{"formula": "Cu2NiO24P6V3", "sg": "P1", "xc": "DFT-HSE06", "calculated direct gap Eg^dir [eV]": 2.33}
{"formula": "Bi4Ca8H2O", "sg": "I4/mmm", "xc": "r2SCAN+rVV10", "calculated direct gap Eg^dir [eV]": 1.17, "calculated band gap including spin-orbit coupling [eV]": 0.57}
{"formula": "Cl4F2K2Pt", "sg": "I4/mmm", "xc": "DFT-HSE06", "calculated direct gap Eg^dir [eV]": 3.34, "calculated band gap including spin-orbit coupling [eV]": 3.19, "calculated Eg^dir (with SOC) [eV]": 3.19}
{"formula": "sodium magnesium mercury fluoride NaMgHgF5", "sg": "C2/c", "xc": "DFT-HSE06", "calculated direct gap Eg^dir [eV]": 4.58, "calculated band gap including spin-orbit coupling [eV]": 4.39, "calculated Eg^dir (with SOC) [eV]": 4.41}
{"formula": "NaCo2As3O10", "sg": "P-1", "xc": "r2SCAN+U", "calculated direct gap Eg^dir [eV]": 2.64}
{"formula": "C24H30B2N2O2", "sg": "P-1", "xc": "r2SCAN+rVV10", "calculated direct gap Eg^dir [eV]": 1.72}
{"formula": "C22H22CoN8O6S2", "sg": "P-1", "xc": "r2SCAN+rVV10", "calculated direct gap Eg^dir [eV]": 1.74}
{"formula": "Cl4Cs2I2W", "sg": "I4/mmm", "xc": "DFT-HSE06", "calculated direct gap Eg^dir [eV]": 1.39}
{"formula": "AuClO3Se", "sg": "P-1", "xc": "DFT-HSE06", "calculated direct gap Eg^dir [eV]": 2.88, "calculated band gap including spin-orbit coupling [eV]": 2.82, "calculated Eg^dir (with SOC) [eV]": 2.91}
{"formula": "Hg3SSe2", "sg": "Cmc21", "xc": "DFT-HSE06", "calculated direct gap Eg^dir [eV]": 0.07, "calculated band gap including spin-orbit coupling [eV]": 0.00}
{"formula": "AtNSr2", "sg": "R-3m", "xc": "DFT-HSE06", "calculated direct gap Eg^dir [eV]": 2.55, "calculated band gap including spin-orbit coupling [eV]": 1.84, "calculated Eg^dir (with SOC) [eV]": 1.84}
{"formula": "CoC34O4", "sg": "R-3m", "xc": "r2SCAN+rVV10", "calculated direct gap Eg^dir [eV]": 1.29}
{"formula": "C13H13NO5", "sg": "Pc", "xc": "DFT-HSE06", "calculated direct gap Eg^dir [eV]": 3.69, "calculated band gap including spin-orbit coupling [eV]": 3.65}
{"formula": "AgAsS4Sn", "sg": "Imma", "xc": "DFT-HSE06", "calculated direct gap Eg^dir [eV]": 1.42, "calculated band gap including spin-orbit coupling [eV]": 0.97, "calculated Eg^dir (with SOC) [eV]": 1.42}
{"formula": "LiH4IO6·H2O", "sg": "P-1", "xc": "DFT-HSE06", "calculated direct gap Eg^dir [eV]": 4.70, "calculated band gap including spin-orbit coupling [eV]": 4.71, "calculated Eg^dir (with SOC) [eV]": 4.71}
{"formula": "lithium thallium nickel oxide Li3Tl2NiO6", "sg": "C2/m", "xc": "DFT-HSE06", "calculated direct gap Eg^dir [eV]": 2.23, "calculated band gap including spin-orbit coupling [eV]": 2.03}